DFT results

orthorhombic ordered Cd₀.₂₅Zn₀.₇₅Se₀.₂₅Te₀.₇₅ [Amm2], under biaxial strain of -0.5% in the (010) plane / DFT-PBEsol / calculated E_g (direct) 0.843 eV
tetragonal As₅BIn₄ [I4̄] / DFT-HSE06 / effective mass of electrons 0.05 mₑ
hexagonal In₃Ir₂Mg₃Rh [P6̄2m] / MS-PBEl / density of electronic states g(E) within roughly 0.2 eV on either side of the Fermi level 0.458 states/eV per atom
orthorhombic AlNi₂Y₂ [Immm], constrained to the Er₂Ni₂Al lattice / DFT-r2SCAN / frequency of the lowest Γ-point optical mode (negative values denote imaginary frequencies) 133.9 cm^-1
orthorhombic NaSeTeY [I2₁2₁2₁], under biaxial strain of +1.6% in the (001) plane, other dimensions fixed / DFT-PBEsol (remark: doubtful: it relaxed to a cell whose proportions differ from the given one's by over 8%) / E(ε) − E(0) 4.152 meV per atom / mean in-plane normal stress in the tension-positive convention 1.267 GPa
trigonal niobium hemicarbide [P3̄m1], under biaxial strain of +2.4% in the (101̄0) plane / DFT-HSE06 / density of electronic states g(E) within roughly 0.2 eV on either side of the Fermi level 0.207 states/eV per atom / average band velocity magnitude at E_F 3.719 10⁵ m/s / E(ε) − E(0) 18.79 meV per atom / mean in-plane normal stress in the tension-positive convention 9.875 GPa
NaYBi2O6 [R3] / DFT-PBEsol / bulk modulus B_0 101 GPa
orthorhombic ordered Mg₀.₂₅Hg₀.₇₅O [Cmcm] / DFT-PBEsol / mean atomic volume 15.9 Å³ per atom